Computed values

formula & case & functional & remark & infrared intensity (per cell, field normal to the surface) [km/mol] \\
\hline
alpha-cristobalite SiO$_2$ (101) surface carrying 4.9 × 10¹⁴ single silanols/cm² & band of the Si-O stretch of OH bonded to Si (mixed with the motion of the slab's own bonds; bend of OH bonded to Si; the higher in wavenumber of 2 such; 6 modes per cell) at the reacting site before the step O-MoOCl3* + NH3 → O-MoOCl2(NH2)* + HCl (earlier: MoOCl4 binds at O-H and loses Cl as HCl), computational cell 1.6 nm² in area & rev-vdW-DF2 & not checked against measurements & 590 \\